When tetragonal CsK2AsO4 (I-42m) is calculated with GGA-PBEsol (remark: without LO-TO splitting), the highest-frequency Γ mode without LO–TO splitting is 767 cm^-1.
When rhombohedral NiAu6 (R-3m) is calculated with PET-OMat-S (machine-learned potential) (remark: without LO-TO splitting), the highest-frequency Γ mode without LO–TO splitting is 143 cm^-1.
When CsAgCdS2 (I-4m2) is calculated with mBJ, the energy at which optical absorption first reaches 10 per micrometre is 4.029 eV, the reflectance (589 nm) is 16.06 %, the refractive index at 589 nm is 2.336, the k (589 nm) is 0.046, the refractive index at 193 nm is 2.647 and the k (193 nm) is 1.237.
We ran EAM (force field) on tetragonal Co2NiPd (P4/nmm) and found that its atomic volume is 12.1 A^3/atom.
When orthorhombic Co5Ni (Cmmm) (-0.8% [100] uniaxial strain) is calculated with r²SCAN, the atomic volume is 10.8 A^3/atom.
When Pd2PtFe5 (Cmmm) is calculated with EAM (force field), the frequency of the lowest Γ-point optical mode (negative values denote imaginary frequencies) is 54.54 cm^-1.
We ran AM05 on HgMg2Te3 (Imm2) (remark: without LO-TO splitting) and found that its highest-frequency Γ mode without LO–TO splitting is 251 cm^-1.
We ran PBEsol+DMFT on CuAl2-type FeGe2 and found that its largest persistent d-electron local moment in the paramagnet is 0.915 μ_B, its largest instantaneous d-shell magnetic moment is 1.892 μ_B and its mass enhancement m*/m is 2.570.
We ran HSE06+D3 on ScBiH2ClI3 (P3m1) and found that its calculated direct band gap is 1.660 eV.
We ran r2SCAN+rVV10 on trigonal TaWS2Te2 (P3m1) (remark: doubtful: the average over energy may be far from the value at the Fermi level itself, and can even change the other way) and found that its average DOS within approximately ±0.4 eV of the Fermi level is 0.473 states/eV per atom.
We ran PET-MAD-S 1.6 (machine-learned potential) on VWB4 (Pmmm) (remark: without LO-TO splitting) and found that its highest-frequency Γ mode without LO–TO splitting is 910 cm^-1.
When monoclinic AlSc6InN8 (C2/m) is calculated with GGA-PBEsol, the calculated bandgap energy is 0.49 eV.
When BaZrN2 (R-3m) is calculated with r²SCAN, the average DOS within approximately ±0.2 eV of the Fermi level is 0.079 states/eV per atom, the VRH shear modulus G is 94.05 GPa, the Hill Young's modulus EH is 232.9 GPa, the elastic stiffness constant C11 is 276.9 GPa, the elastic stiffness constant C12 is 80.58 GPa and the elastic stiffness constant C13 is 67.45 GPa.
We ran DD-r2SCANH on Rb5CuO2Te (P4/mmm) and found that its calculated direct band gap is 3.330 eV.
We ran GGA-PBEsol on orthorhombic CsRb3P2Br10 (Pmm2) (constrained to the CsRb3P2Cl10 lattice) and found that its bulk modulus B is 25 GPa.
We ran WC on monoclinic YScCu2Te4 (P2/m) and found that its median optical excitation energy is 2.767 eV.